## ordered Ba$_{0.25}$Sr$_{0.75}$S (P4/mmm)
PBEsol results
remark: without LO-TO splitting
top zone-centre optical mode: 252 1/cm

## Rb2PbCl6 (P-3m1), on the lattice of Cs2PbCl6
r²SCAN results
computed min. direct gap: 1.651 eV

## HfMoB$_{4}$ (Immm)
MACE-MPA-0 (machine-learned potential) results
E$_{form}$: -0.68 eV/atom

## Rb4SnGe3Sb2Bi2 (Cm)
optB88-vdW results
remark: doubtful: it includes the strain energy of another functional's geometry
E$_{mix}$ (ref. Rb$_{2}$Sn$_{2}$SbBi and Rb$_{2}$Ge$_{2}$SbBi, both P3m1): 8.322 meV per atom